Simulation summary

At the DFT (PBE) level, a neutral Nb interstitial in NbP in I41md (36-atom cell, P-rich) shows a ΔE<sub>f</sub> of 8.12 eV.
At the DFT-LDA level, a neutral Ga-on-As antisite (next to 4 Ga) in Ga4AlAs5 in Imm2 (30-atom cell, from the pure elements) (remark: doubtful: it includes the strain energy of another functional's geometry) shows a ΔE<sub>f</sub> of 1.87 eV.
According to MACE-MPA-0 (machine-learned potential), a neutral vacancy on the titanium sublattice (V<sub>Ti</sub>) in ZrTiN<sub>2</sub> in P-6m2 (vs. pure elements, 36 atoms/cell) has a ΔE<sub>f</sub> of 4.30 eV.
At the SevenNet-l3i5 (machine-learned potential) level, a neutral vacancy on the oxygen sublattice (V<sub>O</sub>) (site 1 of 3) in GeSi<sub>3</sub>O<sub>8</sub> in C2/m (vs. pure elements, 36 atoms/cell) shows a ΔE<sub>f</sub> of 5.09 eV.
At the SevenNet-l3i5+D3(BJ) (machine-learned potential) level, neutral hydrogen at an interstitial site (H<sub>i</sub>) in tetragonal SrC<sub>2</sub> (24-atom supercell, C-rich conditions) shows a ΔE<sub>f</sub> of -0.24 eV.
At the DFT (PBE) level, a neutral vacancy on the cadmium sublattice (V<sub>Cd</sub>) in Lu<sub>4</sub>NiCd in F-43m (vs. pure elements, 24 atoms/cell) (remark: doubtful: it includes the strain energy of another functional's geometry) shows a ΔE<sub>f</sub> of 1.83 eV.
According to PBE+D3(BJ), neutral antisite vanadium on the W sublattice in WVS₄ in #187 (supercell size: 24 atoms, reference: pure elements) has a ΔE<sub>f</sub> of -0.01 eV.
At the PET-OMat-S (machine-learned potential) level, a neutral vacancy on the nitrogen sublattice (V<sub>N</sub>) in Cu<sub>4</sub>BN<sub>2</sub>Cl in P4/mmm (vs. pure elements, 32 atoms/cell) shows a ΔE<sub>f</sub> of 2.09 eV.
At the rVV10 level, a neutral S interstitial in Hf4TaS6Te4 in P-3m1 (45-atom cell, from the pure elements) shows a ΔE<sub>f</sub> of 2.48 eV.
At the DFT-LDA level, a neutral N vacancy (site 1 of 2) in HfTi3C2N2 in Pmm2 (32-atom cell, from the pure elements) (remark: doubtful: it includes the strain energy of another functional's geometry) shows a ΔE<sub>f</sub> of 4.28 eV.
At the DFT (PBE) level, a neutral Nb-on-Ti antisite (site 2 of 3) in Ti3NbB4 in Pm (under -2.4% of biaxial strain in the (010) plane (on the ordered crystal's own axes), 32-atom cell, from the pure elements) shows a ΔE<sub>f</sub> of 0.09 eV.
According to PET-OMat-S (machine-learned potential), a neutral silicon antisite on the tin site (Si<sub>Sn</sub>) (4-fold site) in Sn<sub>2</sub>GeSiO<sub>8</sub> in I-4 (vs. pure elements, 24 atoms/cell) has a ΔE<sub>f</sub> of -0.96 eV.
At the DFT-LDA level, a neutral vacancy on the tantalum sublattice (V<sub>Ta</sub>) in WTaS<sub>4</sub> in P-6m2 (vs. pure elements, 24 atoms/cell) (remark: doubtful: it includes the strain energy of another functional's geometry) shows a ΔE<sub>f</sub> of 5.80 eV.
According to SevenNet-l3i5 (machine-learned potential), a neutral F vacancy in InHF2 in P4/mmm (32-atom cell, from the pure elements) has a ΔE<sub>f</sub> of 2.59 eV.
At the DFT (PBEsol) level, a neutral antimony antisite on the aluminum site (Sb<sub>Al</sub>) in InAlSb<sub>2</sub> in Pmn2<sub>1</sub> (vs. pure elements, 32 atoms/cell) shows a ΔE<sub>f</sub> of 1.42 eV.
According to PET-OMat-S (machine-learned potential), a neutral Ga vacancy in AuSb2GaTe5 in P3m1 (36-atom cell, from the pure elements) (remark: doubtful: it includes the strain energy of another functional's geometry) has a ΔE<sub>f</sub> of 0.77 eV.
According to DFT (PBEsol), a neutral germanium antisite on the tin site (Ge<sub>Sn</sub>) in Sn<sub>2</sub>Si<sub>5</sub>Ge<sub>7</sub> in Imm2 (vs. pure elements, 28 atoms/cell) has a ΔE<sub>f</sub> of -0.16 eV.
According to DFT (PBEsol), a neutral vacancy on the carbon sublattice (V<sub>C</sub>) (next to 6 Ti) in Ti<sub>3</sub>NbAl<sub>2</sub>C<sub>2</sub> in P3m1 (vs. pure elements, 32 atoms/cell) has a ΔE<sub>f</sub> of 3.07 eV.
According to r2SCAN meta-GGA, a neutral Sc vacancy in ScIn2AlN4 in C2/m (32-atom cell, from the pure elements) (remark: doubtful: it includes the strain energy of another functional's geometry) has a ΔE<sub>f</sub> of 9.24 eV.
According to PET-MAD-S 1.6 (machine-learned potential), a neutral selenium antisite on the tin site (Se<sub>Sn</sub>) in a sheet of ZrSnSe<sub>4</sub> (vs. pure elements, 36 atoms/cell) has a ΔE<sub>f</sub> of 1.94 eV.
At the DFT (PBEsol) level, a neutral titanium antisite on the antimony site (Ti<sub>Sb</sub>) in half-Heusler TiCoSb in F-43m (vs. pure elements, 24 atoms/cell) shows a ΔE<sub>f</sub> of 2.82 eV.
According to r2SCAN meta-GGA, a neutral titanium antisite on the ruthenium site (Ti<sub>Ru</sub>) in TiNbRu<sub>2</sub> in Fm-3m (vs. pure elements, 32 atoms/cell) (remark: doubtful: it includes the strain energy of another functional's geometry) has a ΔE<sub>f</sub> of -0.06 eV.
At the PBE+D3(BJ) level, a neutral vacancy on the titanium sublattice (V<sub>Ti</sub>) in TiSnS<sub>2</sub>Te<sub>2</sub> in P3m1 (vs. pure elements, 24 atoms/cell) shows a ΔE<sub>f</sub> of 3.93 eV.
According to DFT-LDA, a neutral W vacancy (next to 2 Ge and 8 Si) in W3Ge2Si4 in Fmm2 (27-atom cell, from the pure elements) (remark: doubtful: it includes the strain energy of another functional's geometry) has a ΔE<sub>f</sub> of 3.01 eV.
According to PET-OMat-S+D3(BJ) (machine-learned potential), a neutral Se vacancy in Ga2TeSe in P-6m2 (32-atom cell, from the pure elements) has a ΔE<sub>f</sub> of 3.01 eV.
According to r2SCAN meta-GGA, a neutral silicon interstitial (Si<sub>i</sub>) in ScNbSi<sub>2</sub> in Pmc2<sub>1</sub> (vs. pure elements, 32 atoms/cell) (remark: doubtful: it includes the strain energy of another functional's geometry) has a ΔE<sub>f</sub> of 3.87 eV.
According to PBE+D3(BJ), neutral hydrogen at an interstitial site (H<sub>i</sub>) in MgZn<sub>4</sub>O<sub>5</sub> in Cm (vs. pure elements, 30 atoms/cell) (remark: doubtful: it includes the strain energy of another functional's geometry) has a ΔE<sub>f</sub> of 1.39 eV.
According to PBE+D3(BJ), a neutral vacancy on the nitrogen sublattice (V<sub>N</sub>) in willemite-II Si<sub>3</sub>N<sub>4</sub> in I-43d (28-atom supercell, N-rich conditions) (remark: doubtful: it includes the strain energy of another functional's geometry) has a ΔE<sub>f</sub> of 5.46 eV.
At the DFT-LDA level, a neutral vacancy on the tantalum sublattice (V<sub>Ta</sub>) (site 2 of 4) in Ta<sub>5</sub>NbN<sub>6</sub> in Cm (vs. pure elements, 24 atoms/cell) (remark: doubtful: it includes the strain energy of another functional's geometry) shows a ΔE<sub>f</sub> of 5.14 eV.
According to r2SCAN+D4, a neutral vacancy on the antimony sublattice (V<sub>Sb</sub>) (site 2 of 2) in NaSb in P2<sub>1</sub>/c (32-atom supercell, Sb-rich conditions) (remark: doubtful: it includes the strain energy of another functional's geometry) has a ΔE<sub>f</sub> of 1.26 eV.
According to MACE-MPA-0 (machine-learned potential), a neutral vacancy on the oxygen sublattice (V<sub>O</sub>) (4-fold site) in SrIrO<sub>3</sub> in Cmcm (vs. pure elements, 30 atoms/cell) has a ΔE<sub>f</sub> of 3.74 eV.
At the DFT (PBE) level, a neutral vacancy on the sulfur sublattice (V<sub>S</sub>) (next to 1 Cu and 3 Zr) in LiCuZr<sub>4</sub>S<sub>8</sub> in I-4m2 (vs. pure elements, 28 atoms/cell) shows a ΔE<sub>f</sub> of 3.88 eV.